{"compound": "ScHf6N", "space_group": "C2/c, No. 15", "method": "DFT-r2SCAN", "computed E_gap [eV]": 0.00}
{"compound": "RhPdGa2", "space_group": "P4/mmm, No. 123", "method": "DFT-r2SCAN", "computed E_gap [eV]": 0.00}